{"compound": "bond scission of adsorbed Ta(C₂H₅)(CH₃)₃Cl that gives Ta(CH₃)₃Cl* and C₂H₅* on the Al-terminated (110) surface of Al₃Ta", "method": "RPBE//rev-vdW-DF2", "remark": "this method puts whole depositions too far uphill", "ΔEr (each adsorbed species calculated separately) [eV]": -1.24}
{"compound": "SiH₂I₂* → SiH₂I* + I* on the Si-terminated tetragonal WSi₂(112) surface", "method": "RPBE//rev-vdW-DF2", "remark": "not checked against measurements", "ΔEr (each adsorbed species calculated separately) [eV]": -1.44}
{"compound": "reaction Ir(cod)(Cp)* → Ir(Cp)* + cod* on Ir(211)", "system": "cod: 1,5-cyclooctadiene", "method": "rev-vdW-DF2", "remark": "this method puts whole depositions too far uphill", "ΔEr (each adsorbed species calculated separately) [eV]": -3.52}
{"compound": "Si₂H₆* → SiH₃SiH₂* + H* on Mo(110) precovered with 8.9 Cl/nm²", "system": "A = 1.12 nm²", "method": "rev-vdW-DF2", "remark": "not checked against measurements; an adsorbed state may be short-lived; the layer rearranges into a higher form than its reference, and a lower one may exist", "ΔEr (each adsorbed species calculated separately) [eV]": -0.04}
{"compound": "reaction (Cp)* → CHCHCHCHCH* on Si-terminated NiSi2(111)", "method": "RPBE//rev-vdW-DF2", "remark": "not checked against measurements", "ΔEr (each adsorbed species calculated separately) [eV]": 0.52}
{"compound": "bond scission of adsorbed SiF₂N(CH₃)₂ that gives N(CH₃)₂* and SiF₂* on the Si-terminated (101̄2) surface of TaSi₂", "method": "rev-vdW-DF2", "remark": "not checked against measurements", "ΔEr (each adsorbed species calculated separately) [eV]": 0.50}
{"compound": "the reaction PH3* → PH2* + H* on Ru(0001)", "method": "r²SCAN+rVV10//rev-vdW-DF2", "remark": "not checked against measurements", "ΔEr (each adsorbed species calculated separately) [eV]": -1.35}
{"compound": "CH₃NCH* → CH₃N* + CH* on Al/Rh-terminated RhAl(110)", "method": "optB88-vdW//rev-vdW-DF2", "remark": "not checked against measurements", "ΔEr (each adsorbed species calculated separately) [eV]": 0.37}
{"compound": "H-transfer step from adsorbed CHOH to the Pt(111) surface, CHOH* → HCO* + H*", "method": "rev-vdW-DF2", "remark": "not checked against measurements", "ΔEr (each adsorbed species calculated separately) [eV]": -0.07}
{"compound": "CH₃C(CH₂)₂NH₂* → CH₃C(CH)(CH₂)NH₂* + H* on the Mo/N-terminated β-Mo₂N(001) surface", "method": "rev-vdW-DF2", "remark": "not checked against measurements", "ΔEr (each adsorbed species calculated separately) [eV]": 0.02}
{"compound": "surface reaction WBr₅* + Si* ⟶ WBr₄* + SiBr* on the W(110) slab", "method": "RPBE//rev-vdW-DF2", "remark": "this method puts whole depositions too far uphill", "ΔEr (each adsorbed species calculated separately) [eV]": -0.50}
{"compound": "Si(001)-2x1:F", "system": "reaction H(g) + F* → HF(g) (abstraction by a radical) at a surface Si atom, surface supercell of 2.36 nm²", "method": "rev-vdW-DF2//r²SCAN+rVV10", "remark": "not checked against measurements", "reaction energy with both reactants and products at infinite separation [eV]": -0.40}
{"compound": "SiF₂N(CH₃)₂* → N(CH₃)₂* + SiF₂* on Si-terminated IrSi(011) (b < a < c)", "method": "rev-vdW-DF2", "remark": "not checked against measurements", "ΔEr (each adsorbed species calculated separately) [eV]": 0.38}
{"compound": "α-cristobalite SiO2(101) with 4.9 single silanols per nm²", "system": "reaction O-GaMe2* + NH2 → O-GaMe(CH2)* + NH3 (hydrogen abstraction by a radical; following O-H* + GaMe3 → O-GaMe2* + CH4; the grafted Ga is bonded to one O and one OH of the surface), 1.63 nm² cell", "method": "rev-vdW-DF2//r²SCAN+rVV10", "remark": "not checked against measurements", "E_rxn (non-interacting reactants to non-interacting products) [eV]": -0.32, "reaction energy from isolated reactants to adsorbed products (before desorption) [eV]": -0.97, "desorption energy of the gas-phase product [eV]": 0.64}
{"compound": "reaction Co(CH3CH(CH2)CH3)(tmeda)Cl* → Co(tmeda)Cl* + CH3CH(CH2)CH3* on Al/Co-terminated CoAl(110)", "system": "tmeda: tetramethylethylenediamine", "method": "rev-vdW-DF2", "remark": "this method puts whole depositions too far uphill; a bond is so stretched that an adsorbate may be little more than its pieces", "ΔEr (each adsorbed species calculated separately) [eV]": -0.66}
{"compound": "TiN(111), with a full layer of O in the places of the next N, and H on one O in three", "system": "reaction O-H* + RuCpEt(CO)2 → O-Ru(C5H5)(CO)2* + C2H6 (RuCpEt(CO)2 = dicarbonyl(cyclopentadienyl)(ethyl)ruthenium), 0.93 nm² cell", "method": "r²SCAN+rVV10", "remark": "not checked against measurements", "reaction energy to the fully separated products, referenced to the separated reactants [eV]": -0.96}
{"compound": "amorphous Al₂O₃ surface bearing 7.2 OH groups per nm²", "system": "reaction O-H* + SiMe3(OMe) → O-SiMe3* + MeOH (SiMe3(OMe) = methoxytrimethylsilane), supercell area of 1.11 nm²", "method": "optB88-vdW//r²SCAN+rVV10", "remark": "not checked against measurements; one patch of a glass that a learned potential made; the slab has a lower form", "energy of the adsorbed products relative to the separated reactants [eV]": -0.70, "reaction energy to the fully separated products, referenced to the separated reactants [eV]": 0.12, "ΔE, separated reactants → separated products, annealed surface [eV]": 0.02, "desorption energy of the gaseous by-product [eV]": 0.82}
{"compound": "H-transfer step from adsorbed CH₃NH to the Cu(111) surface, CH₃NH* → CH₃N* + H*", "method": "rev-vdW-DF2", "remark": "not checked against measurements", "ΔEr (each adsorbed species calculated separately) [eV]": 0.31}
{"compound": "reaction ZrCpCl2* → ZrCl2* + (Cp)* on Si-terminated ZrSi2(021) (axes c < a < b)", "method": "rev-vdW-DF2", "remark": "this method puts whole depositions too far uphill", "ΔEr (each adsorbed species calculated separately) [eV]": 1.08}
{"compound": "Cu2O(100) with 5.6 bridging OH per nm² (a model of copper's native oxide)", "system": "reaction [C2H3O2]* + Ru(tmm)(CO)3 → [C2H3O2]Ru(tmm)(CO)2* + CO (Ru(tmm)(CO)3 = tricarbonyl(trimethylenemethane)ruthenium) at a full inhibitor layer of acetic acid (bound by AcOH + OH* → C2H3O2* + H2O; 5.6 per nm²), less one molecule per cell,, 1.43 nm² cell", "method": "rev-vdW-DF2//r²SCAN+rVV10", "remark": "not checked against measurements", "energy of the adsorbed products relative to the separated reactants [eV]": 1.04, "reaction energy to the fully separated products, referenced to the separated reactants [eV]": 1.12}
{"compound": "splitting of the PtI adsorbate into platinum and iodine adatoms on the silicon-terminated (011) face of PtSi (unit-cell edges b < a < c)", "method": "RPBE//rev-vdW-DF2", "remark": "this method puts whole depositions too far uphill", "ΔEr (each adsorbed species calculated separately) [eV]": 0.50}
{"compound": "a-Si₃N₄ surface bearing 4.3 NH₂ groups and 4.3 NH groups per nm²", "system": "reaction [C2H2N3]* + MoO2Cl2 → Cl* + [C2H2N3]MoO2Cl at a full inhibitor layer of 1,2,4-triazole (bound by triazole + NH2* → C2H2N3* + NH3; 3.4 per nm²), supercell area of 1.16 nm²", "method": "rev-vdW-DF2//r²SCAN+rVV10", "remark": "not checked against measurements; its edge-sharing tetrahedra may be unusually reactive; one patch of a glass that a learned potential made; the slab has a lower form", "energy of the adsorbed products relative to the separated reactants [eV]": -0.52, "reaction energy to the fully separated products, referenced to the separated reactants [eV]": 0.39}
{"compound": "TaN(101̄1) surface reaction Ta(CH₃O)₂(NH)* → Ta(CH₃O)₂N* + H* (ε phase, N-terminated slab)", "method": "RPBE//rev-vdW-DF2", "remark": "this method puts whole depositions too far uphill", "ΔEr (each adsorbed species calculated separately) [eV]": -0.64}
{"compound": "amorphous HfO2 with 6.7 OH per nm²", "system": "reaction O-H* + BuCHCH2 → O-(BuCHCH2·H)* (BuCHCH2 = 1-hexene), 1.19 nm² cell", "method": "optB88-vdW//r²SCAN+rVV10", "remark": "not checked against measurements; includes a surface proton's move; one patch of a glass that a learned potential made", "ΔE_rxn (separated reactants → adsorbed products, surface annealed) [eV]": -0.69}